DFT results

r2SCAN+rVV10//rev-vdW-DF2 run on AlH2* → AlH* + H* on Mo(110) (remark: this method puts whole depositions too far uphill) finished: ΔE_rxn (species adsorbed separately) = -0.23 eV
DFT-r2SCAN run on amorphous-phase InGaZnO4, In atom (bonded to 7 O; 3.76 Å from the defect) at an O vacancy (charge 0; the missing O was bonded to 1 In, 1 Ga and 2 Zn; nearest metals Ga at 1.5 Å, Zn at 1.7 Å, In at 2.3 Å, Zn at 2.6 Å and Zn at 3.3 Å) (remark: not checked against measurements; a learned potential made the glass; with the core hole its sign may differ) finished: In 1s binding energy shift in the initial-state approximation, relative to the In mean in the pristine film = 0.02 eV, ΔEB(In 1s, initial state) with respect to the same site in the defect-free cell = 0.01 eV